Simulation summary

| Formula | Case | Functional | Remark | Result |
|---|---|---|---|---|
| TiO(CH3CH(CH3)O)2* → TiO(CH3CH(CH3)O)* + CH3CH(CH3)O* over TiN(100), N/Ti termination | - | optB88-vdW//rev-vdW-DF2 | this method puts whole depositions too far uphill | ΔE_r (each adsorbed species calculated separately) 1.21 eV |
| ferroelectric orthorhombic hafnia | Mg_{Hf}–Sc_{Hf}, lowest formation energy configuration for each q | DD-r2SCAN | the pair may not be bound; not checked against measurements | min eig(P_ij), elastic dipole tensor, q = -3, E_F − E_VBM = 0 (positive for expansion) 0.6 eV; median eigenvalue of P_ij for q = -3 and E_F = E_v (positive = lattice expansion) 8.8 eV; largest eigenvalue of the defect force-dipole tensor at charge -3, with the Fermi level at the valence band edge (positive when the defect expands the lattice) 10.8 eV |
| corundum (aluminum oxide) | Ga_{Al}–O_{i}, charge +1, spin 1/2, about C1 symmetry, nucleus: O with 4 Al at 1.85 to 2.05 Å, 2.26 Å from the atom with the most spin | r2SCAN on HSE06 geometries | - | eQV_zz/h at the ¹⁷O nucleus 1.30 MHz; atomic spin population (Voronoi partitioning) 0.134 electrons |
| initially bare α-quartz SiO2(0001), closed by siloxane bridges, after replacing 0.7 O per nm² by S | 1.44 nm^2 surface supercell | r2SCAN+rVV10 | - | valence band edge of the top half of the slab, referenced to the vacuum level -7.52 eV; E_LUMO − E_vac for the upper half of the slab -1.50 eV |
| interstitial O near the a-La2O3/a-SiO2 interface | 4.8 Å into the amorphous SiO2 from interface 2, bonded to 1 O + 1 Si at charge 0, bonded to 2 Si at charge -2, Fermi level at the VBM of amorphous La2O3, against O2 molecules | HSE06 hybrid DFT | one site in one model; not checked against measurements | defect formation energy in charge state 0 1.46 eV; defect formation energy in charge state -1 3.19 eV |
| [Ce(C6H4O2)2(H2O)4]- in aqueous media | distorted dodecahedral, doublet, ligand bound by 4 phenolic O; ligand, in any protonation state: catecholate | ωB97M-V/SMD//B3LYP-D4 with no outer waters | - | lowest Wiberg bond order from Ce to the ligand's phenolic O 0.40; highest Wiberg bond order from Ce to the ligand's phenolic O 0.60; lowest Ce–OH2 Wiberg bond index 0.17; highest WBI among the Ce–H2O bonds 0.23 |
| non-crystalline In-Ga oxide of metal composition In:Ga = 1:5 | O atom (bonded to 3 Ga; 2.93 Å from the defect) at an O vacancy holding one H (charge +1; as H on metal; the missing O was bonded to 3 Ga; nearest metals Ga at 1.9 Å, Ga at 2.2 Å, Ga at 2.5 Å, Ga at 3.4 Å and Ga at 3.4 Å) | r2SCAN meta-GGA | such values missed their lab check; a learned potential made the glass; includes a lasting rearrangement of the glass | ¹⁷O quadrupolar coupling constant C_Q 4.43 MHz; quadrupole asymmetry parameter η 0.40 |
| orthorhombic (Pca2_1) HfO2(001) ferroelectric capacitor with W(110) electrodes at zero bias | 8 cation planes thick, bcc W strained to fit the film, abrupt single-domain model, polarization counted from cubic fluorite, with 1/2 O removed for each outermost cation at its top interface, polarized toward the top interface | HSE06 band edges on the r2SCAN+rVV10 line-up | this method missed its lab check | n-type SBH (polarization away from the interface) 2.16 eV; conduction-band offset from the electrode Fermi level (P toward the interface) 1.91 eV; E_F − E_V at the interface that the polarisation points away from 3.96 eV; hole injection barrier at the electrode to which the polarization points 4.21 eV |
| prereaction complex for the ligand exchange Al(C2H5)F2(g) + Zn(C2H5)2(g) → Al(C2H5)2F(g) + Zn(C2H5)F(g) | spin multiplicity 1 | r2SCAN-D4//ωB97X-D3(BJ) | not checked against measurements | relative enthalpy at 298 K (vs. separated reactants) -77.4 kJ/mol |
| free-standing wurtzite (P6_3mc) GaN(0001) slab with 6 cation layers | 1 each of F⁻ and H⁺ adsorbed on the positive and negative surfaces, respectively, per 2×2 cell of 35 Å² | r2SCAN+rVV10 | not checked against measurements; the relaxation didn't fully converge; without spin, though a triplet is lower in r2SCAN+rVV10; it may have no barrier to the lower form; only metastable | polar displacement ratio u_mid/u_bulk (mid-film component along u_bulk) 90 %; abs. IP polar displacement, cations vs. anions, film center 0.000 Å; surface-normal component of the polar displacement at mid-thickness (cations vs. anions, toward the positive face) 0.573 Å |
| adsorbed W monomer on a pseudomorphic Ti double layer on Ta(110) | - | r2SCAN+rVV10 | this method missed its lab check on metal adatoms; the added element's arrangement is assumed | ΔE_ads from the free atom (negative = exothermic) -5.619 eV |
| capacitor at V = 0 (film: wurtzite Ga0.67Sc0.33N (0001), both electrodes: TiC (111) with C termination) | 8 cation planes across the film, ordered cation sublattice with zigzag chains of the minority species, film's in-plane lattice imposed on NaCl-type TiC, no domain walls | HSE06 band edges on the r2SCAN+rVV10 line-up | this method missed its lab check; the electrode is strained by up to 6.3%; an electrode reconstructed; an interface reacted | n-type SBH (polarization away from the interface) 1.78 eV; conduction-band offset from the electrode Fermi level (P toward the interface) 1.96 eV; E_F − E_V at the interface that the polarisation points away from 2.55 eV; hole injection barrier at the electrode to which the polarization points 2.37 eV |